According to PBEsol, 5-atom copper cluster on the (100) surface of copper (unreacted with the surface) (remark: the same calculation in r2SCAN+rVV10 missed its lab check; a larger cell may hold a lower, longer shape) has an energy of the heaped or upright form less the flat-lying form of 0.54 eV. At the rev-vdW-DF2 level, a 2-atom Cu cluster on Si(110), with one H on each top Si atom (unreacted with the surface) (remark: the same calculation in r2SCAN+rVV10 missed its lab check; rests on an intact structure that is metastable against reacting with the surface) shows an energy of the heaped or upright form less the flat-lying form of 0.15 eV. According to PBEsol, Sb_5 adsorbed on NH-for-N substituted TiN(111) (the next N layer fully replaced by NH) (unreacted with the surface) (remark: the same calculation in r2SCAN+rVV10 missed its lab check; an idealized termination) has an energy of the heaped or upright form less the flat-lying form of 0.05 eV. At the HSE06+D3(BJ)//r²SCAN+rVV10 level, a 4-atom Ru cluster on α-cristobalite SiO2(101) with 4.9 single silanols per nm² (unreacted with the surface) (remark: the same calculation in r2SCAN+rVV10 missed its lab check; rests on an intact structure that is metastable against reacting with the surface; the flat form isn't level) shows an energy of the heaped or upright form less the flat-lying form of -0.36 eV. According to r²SCAN+rVV10, a supported Ta_3 cluster on a single layer of WS2 (unreacted with the surface) (remark: this method missed its lab check; rests on an intact structure that is metastable against reacting with the surface) has an energy of the heaped or upright form less the flat-lying form of 1.40 eV. At the rev-vdW-DF2 level, an adsorbed indium cluster of 4 atoms on graphene (unreacted with the surface) (remark: the same calculation in r2SCAN+rVV10 missed its lab check) shows an energy of the heaped or upright form less the flat-lying form of 0.44 eV. According to r²SCAN+rVV10, a supported Fe_3 cluster on a single layer of MoS2 (unreacted with the surface) (remark: this method missed its lab check; rests on an intact structure that is metastable against reacting with the surface) has an energy of the heaped or upright form less the flat-lying form of 0.30 eV. At the rev-vdW-DF2 level, Ir_3 on hydroxylated α-Al2O3(0001) (15.3 bridging OH nm⁻²) (unreacted with the surface) (remark: the same calculation in r2SCAN+rVV10 missed its lab check; the flat form isn't level) shows an energy of the heaped or upright form less the flat-lying form of -0.51 eV.